Simulation summary

At the DFT-r2SCAN level, an O vacancy (charge +1; the missing O was bonded to 2 In and 1 Ga; nearest metals Ga at 1.8 Å, In at 2.3 Å, In at 2.6 Å, Zn at 2.7 Å and Ga at 3.1 Å) in low-density amorphous InGaZnO$_4$ (4.75 g/cm³) (remark: not checked against measurements; a learned potential made the glass; this form is never the stable one in HSE06) shows a standard deviation of the full EPR spectrum due to In, Ga and H hyperfine splittings of 77.4 mT, an rms width of the whole ESR spectrum from In, Ga and H hyperfine coupling with the dominant nucleus omitted of 32.3 mT and a spin PR (fraction of the ~170-atom supercell) of 0.040.
At the HSE06 on r²SCAN geometries level, an O vacancy (charge +1; the missing O was bonded to 3 In and 1 Ga; nearest metals In at 1.6 Å, Ga at 2.0 Å, In at 2.5 Å, In at 2.7 Å and Zn at 3.3 Å) in non-crystalline In–Ga–Zn oxide with [In]:[Ga]:[Zn] = 3:2:1 (remark: not checked against measurements; a learned potential made the glass; it may ionize in a larger cell; this form is never the stable one in HSE06) shows a standard deviation of the full EPR spectrum due to In, Ga and H hyperfine splittings of 351.6 mT, an rms width of the whole ESR spectrum from In, Ga and H hyperfine coupling with the dominant nucleus omitted of 85.7 mT and a spin PR (fraction of the ~170-atom supercell) of 0.106.
At the LAK on r²SCAN geometries level, interstitial H (charge 0; as H on metal; nearest metals Zn at 1.7 Å, In at 1.9 Å, In at 2.8 Å, Zn at 2.9 Å and Zn at 3.0 Å) in non-crystalline In–Ga–Zn oxide with [In]:[Ga]:[Zn] = 3:1:2 (remark: not checked against measurements; a learned potential made the glass; the structure isn't a minimum in HSE06; this form is never the stable one in HSE06) shows a standard deviation of the full EPR spectrum due to In, Ga and H hyperfine splittings of 15.1 mT, an rms width of the whole ESR spectrum from In, Ga and H hyperfine coupling with the dominant nucleus omitted of 11.0 mT and a spin PR (fraction of the ~170-atom supercell) of 0.064.
At the HSE06 on r²SCAN geometries level, an O vacancy (charge +1) in amorphous Ga-Zn oxide (Ga:Zn = 1:1) (remark: not checked against measurements; a learned potential made the glass; such forms are almost never the stable ones; some sites may ionize in a larger cell; some sites aren't minima in HSE06) shows a site-averaged root-mean-square width of the overall ESR hyperfine envelope from In, Ga and H nuclei (36 sites) of 68.0 mT, a minimum standard deviation of the full EPR spectrum due to In, Ga and H hyperfine coupling among 36 sites of 2.1 mT, an rms width of the whole ESR spectrum from In, Ga and H hyperfine splittings (largest of 36 sites) of 173.3 mT and a 1σ spread of ΔB$_{rms}$ for the full ESR pattern from In, Ga and H hyperfine splittings (36 sites) of 44.6 mT.
According to HSE06 on r²SCAN geometries, interstitial H (charge 0; as H on metal; nearest metals Zn at 1.7 Å, Zn at 2.0 Å, In at 2.9 Å, In at 3.0 Å and In at 3.2 Å) in non-crystalline In–Ga–Zn oxide with [In]:[Ga]:[Zn] = 3:1:1 (remark: not checked against measurements; a learned potential made the glass; the structure isn't a minimum in HSE06; this form is never the stable one in HSE06) has a standard deviation of the full EPR spectrum due to In, Ga and H hyperfine splittings of 20.1 mT, an rms width of the whole ESR spectrum from In, Ga and H hyperfine coupling with the dominant nucleus omitted of 9.2 mT and a spin PR (fraction of the ~170-atom supercell) of 0.032.
According to DFT-r2SCAN, an O vacancy (charge +1; the missing O was bonded to 3 Ga; nearest metals Ga at 1.5 Å, Ga at 2.2 Å, Ga at 2.6 Å, Zn at 3.3 Å and Ga at 3.3 Å) in amorphous Ga-Zn-O with Ga:Zn = 2:1 (remark: not checked against measurements; a learned potential made the glass; this form is never the stable one in HSE06) has a standard deviation of the full EPR spectrum due to In, Ga and H hyperfine splittings of 70.5 mT, an rms width of the whole ESR spectrum from In, Ga and H hyperfine coupling with the dominant nucleus omitted of 33.8 mT and a spin PR (fraction of the ~170-atom supercell) of 0.047.
At the LAK on r²SCAN geometries level, an O vacancy holding one H (charge 0; with one electron trapped on metals) in amorphous Ga-Zn-O with Ga:Zn = 1:2 (remark: not checked against measurements; a learned potential made the glass; such forms are almost never the stable ones; some sites may ionize in a larger cell) shows a site-averaged root-mean-square width of the overall ESR hyperfine envelope from In, Ga and H nuclei (10 sites) of 69.5 mT, a minimum standard deviation of the full EPR spectrum due to In, Ga and H hyperfine coupling among 10 sites of 1.8 mT, an rms width of the whole ESR spectrum from In, Ga and H hyperfine splittings (largest of 10 sites) of 131.1 mT and a 1σ spread of ΔB$_{rms}$ for the full ESR pattern from In, Ga and H hyperfine splittings (10 sites) of 44.4 mT.
According to LAK on r²SCAN geometries, an O vacancy (charge +1; the missing O was bonded to 4 Zn; nearest metals Zn at 1.9 Å, Zn at 2.0 Å, Zn at 2.3 Å, Zn at 2.5 Å and Zn at 2.6 Å) in non-crystalline In–Ga–Zn oxide with [In]:[Ga]:[Zn] = 1:3:6 (remark: not checked against measurements; a learned potential made the glass; it may ionize in a larger cell; this form is never the stable one in HSE06) has a standard deviation of the full EPR spectrum due to In, Ga and H hyperfine splittings of 20.6 mT, an rms width of the whole ESR spectrum from In, Ga and H hyperfine coupling with the dominant nucleus omitted of 14.0 mT and a spin PR (fraction of the ~150-atom supercell) of 0.102.
According to DFT-r2SCAN, interstitial H (charge 0; as H on metal; nearest metals Zn at 1.7 Å, In at 2.4 Å, Zn at 3.0 Å, In at 3.2 Å and Zn at 3.2 Å) in amorphous In-Ga-Zn oxide (In:Ga:Zn = 4:2:3) (remark: not checked against measurements; a learned potential made the glass; the structure isn't a minimum in HSE06; this form is never the stable one in HSE06) has a standard deviation of the full EPR spectrum due to In, Ga and H hyperfine splittings of 20.2 mT, an rms width of the whole ESR spectrum from In, Ga and H hyperfine coupling with the dominant nucleus omitted of 13.3 mT and a spin PR (fraction of the ~170-atom supercell) of 0.039.
At the DFT-r2SCAN level, an O vacancy holding two H (charge +1; as two H on metals; the missing O was bonded to 2 In and 2 Zn; nearest metals Zn at 2.0 Å, In at 2.0 Å, Zn at 2.2 Å, In at 2.9 Å and Ga at 3.0 Å) in non-crystalline In–Ga–Zn oxide with [In]:[Ga]:[Zn] = 1:1:4 (remark: not checked against measurements; a learned potential made the glass; the structure isn't a minimum in HSE06; this form is never the stable one in HSE06) shows a standard deviation of the full EPR spectrum due to In, Ga and H hyperfine splittings of 16.5 mT, an rms width of the whole ESR spectrum from In, Ga and H hyperfine coupling with the dominant nucleus omitted of 10.1 mT and a spin PR (fraction of the ~160-atom supercell) of 0.050.
According to HSE06 on r²SCAN geometries, interstitial H (charge 0; as H on metal; nearest metals Zn at 1.7 Å, Zn at 1.8 Å, In at 2.8 Å, Zn at 2.9 Å and Zn at 3.3 Å) in amorphous In-Zn-O with In:Zn = 1:2 (remark: not checked against measurements; a learned potential made the glass; the structure isn't a minimum in HSE06; this form is never the stable one in HSE06) has a standard deviation of the full EPR spectrum due to In, Ga and H hyperfine splittings of 14.4 mT, an rms width of the whole ESR spectrum from In, Ga and H hyperfine coupling with the dominant nucleus omitted of 9.0 mT and a spin PR (fraction of the ~160-atom supercell) of 0.036.
According to LAK on r²SCAN geometries, an O vacancy (charge +1; the missing O was bonded to 1 In and 2 Ga; nearest metals Ga at 1.8 Å, Ga at 2.0 Å, In at 2.1 Å, Ga at 3.6 Å and Ga at 3.6 Å) in amorphous In-Ga-O with In:Ga = 1:5 (remark: not checked against measurements; a learned potential made the glass; this form is never the stable one in HSE06) has a standard deviation of the full EPR spectrum due to In, Ga and H hyperfine splittings of 86.3 mT, an rms width of the whole ESR spectrum from In, Ga and H hyperfine coupling with the dominant nucleus omitted of 44.0 mT and a spin PR (fraction of the ~180-atom supercell) of 0.041.
According to DFT-r2SCAN, an O vacancy (charge +1; the missing O was bonded to 1 In and 2 Ga; nearest metals Ga at 1.7 Å, Ga at 2.2 Å, In at 2.5 Å, Ga at 3.1 Å and Ga at 3.4 Å) in non-crystalline In–Ga–Zn oxide with [In]:[Ga]:[Zn] = 1:4:1 (remark: not checked against measurements; a learned potential made the glass; this form is never the stable one in HSE06) has a standard deviation of the full EPR spectrum due to In, Ga and H hyperfine splittings of 103.0 mT, an rms width of the whole ESR spectrum from In, Ga and H hyperfine coupling with the dominant nucleus omitted of 6.5 mT and a spin PR (fraction of the ~170-atom supercell) of 0.027.
According to LAK on r²SCAN geometries, interstitial H (charge 0; as H on metal; nearest metals Zn at 1.7 Å, Zn at 1.7 Å, Zn at 2.4 Å, Ga at 3.0 Å and Ga at 3.3 Å) in amorphous Ga-Zn-O with Ga:Zn = 1:5 (remark: not checked against measurements; a learned potential made the glass; this form is never the stable one in HSE06) has a standard deviation of the full EPR spectrum due to In, Ga and H hyperfine splittings of 10.0 mT, an rms width of the whole ESR spectrum from In, Ga and H hyperfine coupling with the dominant nucleus omitted of 1.3 mT and a spin PR (fraction of the ~150-atom supercell) of 0.068.
At the DFT-r2SCAN level, an O vacancy holding one H (charge 0; as H on metal; the missing O was bonded to 2 In and 2 Zn; nearest metals In at 2.0 Å, Zn at 2.0 Å, In at 2.2 Å, Zn at 2.7 Å and Ga at 3.6 Å) in amorphous In-Ga-Zn oxide (In:Ga:Zn = 5:1:6) (remark: not checked against measurements; a learned potential made the glass; this form is never the stable one in HSE06) shows a standard deviation of the full EPR spectrum due to In, Ga and H hyperfine splittings of 478.1 mT, an rms width of the whole ESR spectrum from In, Ga and H hyperfine coupling with the dominant nucleus omitted of 14.3 mT and a spin PR (fraction of the ~160-atom supercell) of 0.031.
At the LAK on r²SCAN geometries level, an O vacancy (charge +1; the missing O was bonded to 2 Ga and 1 Zn; nearest metals Ga at 1.9 Å, Zn at 1.9 Å, Ga at 1.9 Å, Ga at 3.1 Å and Ga at 3.3 Å) in non-crystalline In–Ga–Zn oxide with [In]:[Ga]:[Zn] = 1:2:1 (remark: not checked against measurements; a learned potential made the glass; the structure isn't a minimum in HSE06; this form is never the stable one in HSE06) shows a standard deviation of the full EPR spectrum due to In, Ga and H hyperfine splittings of 40.4 mT, an rms width of the whole ESR spectrum from In, Ga and H hyperfine coupling with the dominant nucleus omitted of 20.1 mT and a spin PR (fraction of the ~170-atom supercell) of 0.069.